Na on Ga's site in zinc-blende GaSb (F-43m) (charge -2, Na relaxed off the site, like an interstitial beside a vacancy, no free-carrier scattering, 1e20 defects/cm³) was studied in r²SCAN + T-matrix and Boltzmann transport (remark: this method missed its lab check on dopants that give free carriers; the defect's scattering is probably a little low), where its average rate of phonon scattering by defects at 0.5 THz equals 0.37 ns⁻¹, its average rate of phonon scattering by defects at 1 THz equals 12 ns⁻¹, its average rate of phonon scattering by defects at 1.5 THz equals 94 ns⁻¹, its average rate of phonon scattering by defects at 2 THz equals 100 ns⁻¹ and its average rate of phonon scattering by defects at 3 THz equals 73 ns⁻¹. Fe on Si's site in 4H-SiC (P63mc) (4H polytype, hexagonal (h) Si site, charge +2, 2 unpaired electrons, no free-carrier scattering, 1e20 defects/cm³) was studied in PBEsol (partly with r²SCAN force constants) + T-matrix and Boltzmann transport (remark: the same calculation in r2SCAN missed its lab check on dopants that give free carriers; the defect's scattering is probably a little low; leaves out scattering by the defect's spin or reorientation; from a small supercell, whose images affect the defect strongly; sensitive to a small gap between the defect's levels), where its average rate of phonon scattering by defects at 2 THz equals 0.23 ns⁻¹, its average rate of phonon scattering by defects at 3 THz equals 1.3 ns⁻¹, its average rate of phonon scattering by defects at 4 THz equals 4.9 ns⁻¹, its average rate of phonon scattering by defects at 6 THz equals 120 ns⁻¹, its average rate of phonon scattering by defects at 8 THz equals 110 ns⁻¹ and its average rate of phonon scattering by defects at 12 THz equals 110 ns⁻¹. Within r²SCAN + T-matrix and Boltzmann transport, iron incorporated on the gallium sublattice (Fe_Ga) in beta-Ga2O3 (octahedral Ga site, charge state +1, 2 unpaired electrons, no free-carrier scattering, 1×10²⁰ cm⁻³) (remark: this method missed its lab check on dopants that give free carriers; the defect's scattering is probably a little low; leaves out scattering by the defect's spin or reorientation; the change in the bonds probably reaches beyond the atoms calculated) is found to have an average rate of phonon scattering by defects at 1.5 THz of 0.45 ns⁻¹, an average rate of phonon scattering by defects at 2 THz of 2.0 ns⁻¹, an average rate of phonon scattering by defects at 3 THz of 7.3 ns⁻¹, an average rate of phonon scattering by defects at 4 THz of 30 ns⁻¹ and an average rate of phonon scattering by defects at 6 THz of 43 ns⁻¹. Boron incorporated on the gallium sublattice (B_Ga) in ZnInGaO4 (#160) (ordered model, q = +2, B relaxed off-site, without phonon–carrier scattering, n_def = 1×10²⁰ cm⁻³) was studied in r²SCAN + T-matrix and Boltzmann transport (remark: this method missed its lab check on dopants that give free carriers; the defect's scattering is probably a little low; the real, disordered material conducts heat much less well), where its average rate of phonon scattering by defects at 0.5 THz equals 0.087 ns⁻¹ and its average rate of phonon scattering by defects at 2 THz equals 42 ns⁻¹. Phosphorus incorporated on the aluminum sublattice (P_Al) in AlSb (#216) (defect charge +1, spin moment 1 μB, 1×10²⁰ defects per cm³, phonon-electron scattering not included) was studied in PBEsol (partly with r²SCAN force constants) + T-matrix and Boltzmann transport (remark: the same calculation in r2SCAN missed its lab check on dopants that give free carriers; the defect's scattering is probably a little low; leaves out scattering by the defect's spin or reorientation; from a small supercell, whose images affect the defect strongly), where its average rate of phonon scattering by defects at 0.5 THz equals 0.16 ns⁻¹, its average rate of phonon scattering by defects at 1 THz equals 3.9 ns⁻¹, its average rate of phonon scattering by defects at 1.5 THz equals 63 ns⁻¹, its average rate of phonon scattering by defects at 2 THz equals 35 ns⁻¹ and its average rate of phonon scattering by defects at 3 THz equals 12 ns⁻¹. Within r²SCAN + T-matrix and Boltzmann transport, La on Be's site in wurtzite BeO (P63mc) (charge +1, no free-carrier scattering, 1e20 defects/cm³) (remark: this method missed its lab check on dopants that give free carriers; the defect's scattering is probably a little low) is found to have an average rate of phonon scattering by defects at 3 THz of 500 ns⁻¹, an average rate of phonon scattering by defects at 4 THz of 210 ns⁻¹, an average rate of phonon scattering by defects at 6 THz of 70 ns⁻¹, an average rate of phonon scattering by defects at 8 THz of 91 ns⁻¹, an average rate of phonon scattering by defects at 12 THz of 160 ns⁻¹ and an average rate of phonon scattering by defects at 16 THz of 210 ns⁻¹. Bi on C's site in C (Fd-3m) (neutral, 1 unpaired electron, 1e20 defects/cm³) was studied in PBEsol (partly with r²SCAN force constants) + T-matrix and Boltzmann transport (remark: the same calculation in r2SCAN missed its lab check; leaves out scattering by the defect's spin or reorientation; from a small supercell, whose images affect the defect strongly), where its average rate of phonon scattering by defects at 4 THz equals 1900 ns⁻¹, its average rate of phonon scattering by defects at 6 THz equals 54 ns⁻¹, its average rate of phonon scattering by defects at 8 THz equals 46 ns⁻¹, its average rate of phonon scattering by defects at 12 THz equals 78 ns⁻¹, its average rate of phonon scattering by defects at 16 THz equals 130 ns⁻¹ and its average rate of phonon scattering by defects at 24 THz equals 130 ns⁻¹. Within HSE06 (partly with r²SCAN force constants) + T-matrix and Boltzmann transport, tungsten incorporated on the indium sublattice (W_In) in zinc-blende InAs (charge state +1, 2 unpaired electrons, free-carrier scattering neglected, defect concentration 1 × 10²⁰ cm⁻³) (remark: the same calculation in r2SCAN missed its lab check on dopants that give free carriers; the defect's scattering is probably a little low; leaves out scattering by the defect's spin or reorientation) is found to have an average rate of phonon scattering by defects at 0.5 THz of 0.043 ns⁻¹, an average rate of phonon scattering by defects at 1 THz of 1.4 ns⁻¹, an average rate of phonon scattering by defects at 1.5 THz of 13 ns⁻¹ and an average rate of phonon scattering by defects at 2 THz of 28 ns⁻¹. The cobalt interstitial (Co_i) in w-AlN (1E20 defects/cc, defect charge -1, free-carrier scattering off) was studied in r²SCAN + T-matrix and Boltzmann transport (remark: this method missed its lab check on dopants that give free carriers; the defect's scattering is probably a little low), where its average rate of phonon scattering by defects at 2 THz equals 1.0 ns⁻¹, its average rate of phonon scattering by defects at 3 THz equals 9.0 ns⁻¹, its average rate of phonon scattering by defects at 4 THz equals 100 ns⁻¹, its average rate of phonon scattering by defects at 6 THz equals 100 ns⁻¹, its average rate of phonon scattering by defects at 8 THz equals 150 ns⁻¹ and its average rate of phonon scattering by defects at 12 THz equals 150 ns⁻¹. Germanium incorporated on the tellurium sublattice (Ge_Te) in ZnTe (#216) (1E20 defects/cc, defect charge -2, free-carrier scattering off) was studied in r²SCAN + T-matrix and Boltzmann transport (remark: this method missed its lab check on dopants that give free carriers; the defect's scattering is probably a little low; the change in the bonds probably reaches beyond the atoms calculated), where its average rate of phonon scattering by defects at 0.5 THz equals 0.044 ns⁻¹, its average rate of phonon scattering by defects at 1 THz equals 1.1 ns⁻¹, its average rate of phonon scattering by defects at 1.5 THz equals 37 ns⁻¹ and its average rate of phonon scattering by defects at 2 THz equals 27 ns⁻¹. The iron interstitial (Fe_i) in rock-salt MgO (charge state +3, 5 unpaired electrons, free-carrier scattering neglected, defect concentration 1 × 10²⁰ cm⁻³) was studied in PBEsol (partly with r²SCAN force constants) + T-matrix and Boltzmann transport (remark: the same calculation in r2SCAN missed its lab check on dopants that give free carriers; the defect's scattering is probably a little low; leaves out scattering by the defect's spin or reorientation), where its average rate of phonon scattering by defects at 2 THz equals 360 ns⁻¹, its average rate of phonon scattering by defects at 3 THz equals 960 ns⁻¹, its average rate of phonon scattering by defects at 4 THz equals 360 ns⁻¹, its average rate of phonon scattering by defects at 6 THz equals 280 ns⁻¹, its average rate of phonon scattering by defects at 8 THz equals 270 ns⁻¹ and its average rate of phonon scattering by defects at 12 THz equals 360 ns⁻¹.